Relaxed structures from a DFT study of an As dangling bond (backed by one As, one Ga and one In) near the interface of Al2O3 on As-terminated In0.5Ga0.5As(001)

They can include metastable forms and reference structures, such as a clean host or a free molecule. Learned potentials proposed many of the starting structures, and made any amorphous part.

A reaction's end (Al58As56ClGa24H5In24O82), relaxed in HSE06:
250
Lattice="11.849 0 0 0 11.7451 0 -0.5169 -0.4714 31.2563" pbc="T T T"
As 1.113 0.967 0.206
As 7.88 1.995 0.241
As 4.129 4.685 0.212
As 10.563 4.773 0.412
As 7.839 7.5 0.361
H 5.211 5.726 0.465
As 0.623 6.369 0.586
As 3.346 9.333 0.602
As 9.189 9.499 0.669
In 11.756 2.752 1.598
In 5.588 8.647 1.639
Ga 2.632 11.484 1.587
In 5.664 2.884 1.662
In 11.648 8.586 1.756
Ga 8.895 5.801 1.904
Ga 8.369 11.665 1.892
Ga 2.592 5.596 1.958
As 4.055 1.293 3.05
As 10.012 1.342 3.111
As 7.289 4.33 3.157
As 4.066 7.129 3.248
As 1.29 10.134 3.24
As 7.057 10.111 3.308
As 1.316 4.09 3.375
As 10.016 7.332 3.426
Ga 8.621 2.781 4.608
Ga 2.771 2.686 4.717
In 5.652 5.679 4.727
Ga 2.678 8.63 4.677
In 11.509 11.582 4.678
In 5.537 11.669 4.732
In 11.617 5.71 4.758
Ga 8.542 8.729 4.799
As 1.337 1.252 6.149
As 7.259 1.333 6.123
As 9.959 4.238 6.142
As 4.1 4.175 6.193
As 1.358 7.184 6.195
As 7.207 7.193 6.194
As 4.01 10.121 6.174
As 9.965 10.149 6.215
Ga 8.61 -0.115 7.633
In 11.609 2.78 7.59
Ga 2.722 5.684 7.617
Ga 8.609 5.725 7.628
In 5.703 2.755 7.68
In 11.587 8.649 7.655
In 5.636 8.687 7.66
Ga 2.672 11.559 7.669
As 4.085 1.277 9.118
As 10.012 1.324 9.072
As 1.341 4.247 9.08
As 7.266 4.272 9.124
As 4.066 7.156 9.084
As 9.98 7.178 9.109
As 1.328 10.105 9.143
As 7.262 10.156 9.102
Ga 2.726 2.788 10.544
Ga 8.673 2.801 10.537
In 5.7 -0.15 10.626
In 11.592 -0.132 10.575
In 5.644 5.726 10.596
In 11.573 5.688 10.564
Ga 2.71 8.599 10.568
Ga 8.629 8.688 10.576
As 1.337 1.369 12.009
As 7.318 1.387 12.032
As 1.312 7.146 12.025
As 7.246 7.209 12.028
As 4.135 10.028 12.007
As 4.082 4.22 12.069
As 10.035 4.186 12.061
As 10.024 10.148 12.053
Ga 2.756 -0.168 13.317
Ga 8.616 5.692 13.412
Ga 8.719 -0.033 13.497
Ga 2.637 5.653 13.5
In 11.618 8.649 13.517
In -0.201 2.781 13.62
In 5.759 2.829 13.57
In 5.706 8.63 13.62
As 4.114 1.232 14.802
As 1.39 10.236 14.825
As 9.935 7.127 14.869
As 7.366 10.263 14.903
As 3.975 7.098 14.95
As 7.288 4.401 15.067
As 10.102 1.323 15.153
As 1.356 4.234 15.155
Ga 8.749 8.768 16.306
Ga 2.822 8.854 16.283
In 5.597 -0.205 16.396
Ga 2.763 2.512 16.426
Ga 8.685 2.917 16.479
In 11.502 5.787 16.475
In -0.105 -0.238 16.624
In 5.495 5.708 16.584
As 0.711 7.977 17.49
As 6.551 7.967 17.504
H 8.432 0.301 17.732
As 4.579 3.486 17.747
As 2.122 0.552 17.785
As 7.324 1.338 17.783
As 10.609 9.461 17.904
As 4.649 9.585 17.866
As 10.003 4.496 18.236
H 1.022 7.672 18.941
Al 3.047 3.956 19.445
O 9.661 -0.229 19.75
O 1.45 4.676 19.742
O 6.914 5.916 19.814
Al -0.13 3.768 19.858
Al 6.951 7.865 19.893
O 0.031 1.986 19.961
Al 8.665 5.721 19.956
Al 1.595 1.072 20.081
Al 7.524 1.747 20.208
O 6.991 9.644 20.158
O 4.595 0.369 20.309
O 8.808 7.498 20.384
Al 10.456 1.057 20.522
O 9.186 2.344 20.529
O 3.869 5.182 20.54
Al 8.391 10.682 20.519
O 2.795 2.499 20.639
Al 5.704 10.854 20.647
O 6.16 2.796 20.719
Al 4.553 1.979 20.763
Al 5.517 5.768 20.87
O 7.197 0.176 20.979
Al 2.182 5.862 21.027
O 5.5 7.537 21.08
O 1.123 -0.092 21.275
O 2.684 7.548 21.367
O 11.19 3.905 21.576
O 8.788 4.958 21.574
O 0.449 6.405 21.586
Al 9.86 8.257 21.658
O -0.29 8.903 21.829
O 9.15 9.878 21.898
Al 9.4 3.335 22.022
Al 4.184 8.36 21.982
O 4.833 10.062 22.034
O 10.527 0.749 22.296
Al 1.128 7.891 22.337
O 6.295 5.139 22.39
Al 0.646 10.43 22.369
O 4.463 2.69 22.486
Al 6.245 3.328 22.471
O 2.051 4.787 22.484
Al 0.253 5 22.621
O 7.866 2.557 22.67
Al 2.761 3.218 22.741
Al 7.975 5.875 22.889
O 9.257 7.183 22.975
O 1.982 9.447 22.958
Al -0.385 1.837 23.337
O 1.276 2.456 23.28
Al 9.748 10.806 23.276
Al 4.894 11.018 23.595
O 5.97 0.804 23.723
O 10.184 3.025 23.674
O 4.13 7.759 23.677
O 11.423 10.709 23.84
Al 7.564 1.473 24.036
O 1.265 7.381 24.045
O 8.54 0.001 24.119
O 3.624 0.553 24.091
O 6.159 3.221 24.313
O 8.385 4.856 24.346
O -0.349 5.215 24.3
O 7.092 6.962 24.312
Al 4.704 1.987 24.416
O 6.221 10.091 24.447
Al 2.619 8.65 24.501
O 3.253 3.31 24.595
Al 8.827 7.667 24.644
O 9.078 9.39 24.554
Al 5.369 7.193 24.774
O 3.844 10.002 24.809
Al 10.023 4.321 24.896
O 0.055 1.362 24.975
Al 6.705 4.751 25.042
Al 7.802 10.423 25.102
Al 1.57 2.375 25.186
O 5.078 5.501 25.23
Al 0.802 6.218 25.287
Al -0.1 -0.304 25.438
Al 3.09 -0.267 25.622
O 7.953 1.703 25.831
Al 3.58 4.645 25.769
O 1.449 10.743 25.821
O 2.439 5.913 25.919
O 9.661 6.918 25.938
Al 5.377 9.852 26.023
O 5.005 2.004 26.236
O 1.01 3.637 26.234
O 2.304 8.469 26.249
O 2.528 1.313 26.256
O 5.292 8.091 26.296
O 9.905 3.488 26.45
O 10.42 0.1 26.552
Al 9.586 1.68 26.646
Al 6.606 2.435 26.718
O 6.856 4.205 26.7
O 7.175 10.066 26.71
O 0.315 6.802 26.886
O 4.455 11.128 26.857
O 11.237 9.336 27.123
Al 10.547 7.677 27.248
Al 1.214 9.61 27.256
O 3.582 3.897 27.406
Al 2.164 7.061 27.397
Al 3.558 2.088 27.479
Al 1.118 3.635 27.95
Al 5.149 7.656 28.02
Al 10.754 10.8 28.14
O 3.809 6.548 28.225
O 8.754 8.321 28.215
O 0.647 11.219 28.239
Al 9.712 3.783 28.281
Al 6.767 4.89 28.304
O 9.387 2.026 28.397
O 6.938 2.198 28.413
O 6.556 6.651 28.405
Al 7.846 9.942 28.415
O 1.928 2.171 28.583
O 1.866 8.517 28.582
O 9.076 11.226 28.595
Al 4.81 11.309 28.602
O -0.472 4.146 28.68
O 8.505 5.071 28.703
O 1.747 5.212 28.741
O 4.757 9.186 28.791
O 6.585 -0.436 28.887
O 4.499 1.415 28.85
Al 3.633 4.902 28.943
O 10.701 6.88 28.983
Al 7.995 0.861 29.103
Al 8.234 6.903 29.124
O 5.443 4.188 29.224
O 3.094 11.102 29.237
Al 1.663 0.509 29.296
Al 0.124 5.64 29.456
H 10.793 7.706 29.544
Al 3.109 9.334 29.566
Al 5.686 2.423 29.679
Cl 10.999 9.544 30.118
O 7.765 9.598 30.29
H 7.152 10.288 30.585
